{"formula": "amorphous Ga2O3 (a-Ga2O3)", "case": "H atom (neighbours Ga at 1.71 Å (which has 3 O), Ga at 1.74 Å (4 O); nearest O at 2.50 and 2.58 Å) at an O vacancy holding one H (charge 0; as H on metal; the missing O was bonded to 3 Ga; nearest metals Ga at 1.8 Å, Ga at 1.8 Å, Ga at 1.9 Å, Ga at 3.1 Å and Ga at 3.7 Å)", "xc": "r2SCAN", "remark": "a learned potential made the glass; this form is never the stable one in HSE06", "net s spin on the atom (in its PAW sphere) [electrons]": 0.000}
{"formula": "amorphous InGaZnO4 (a-InGaZnO4)", "case": "Ga atom (neighbours O at 1.86, 1.92, 1.96 and 1.98 Å; nearest metal Zn at 2.71 Å; 1.91 Å from the defect) with the most spin in its sphere at an O vacancy (charge +1; the missing O was bonded to 1 In, 1 Ga and 2 Zn; nearest metals Zn at 1.6 Å, Ga at 1.9 Å, Zn at 2.3 Å, In at 3.0 Å and Ga at 3.2 Å)", "xc": "LAK on r2SCAN geometries", "remark": "a learned potential made the glass; the structure isn't a minimum in HSE06; this form is never the stable one in HSE06", "net s spin on the atom (in its PAW sphere) [electrons]": 0.061, "net p spin on the atom (in its PAW sphere) [electrons]": 0.080, "net d spin on the atom (in its PAW sphere) [electrons]": 0.013}